DFT results

[one-shot HSE06 on r2SCAN+rVV10 orbitals and geometries] a free-standing (110) film of 2 cation layers cut from tetragonal (P42/nmc) Hf0.5Zr0.5O2, indexed on a 3.6 × 3.6 × 5.2 Å cell, Hf and Zr in alternate planes, in-plane lattice relaxed, with areas as cut, bare (remark: not checked against measurements): relative energy of the parent bulk polymorph, referenced to bulk monoclinic P21/c = 125.9 meV per cation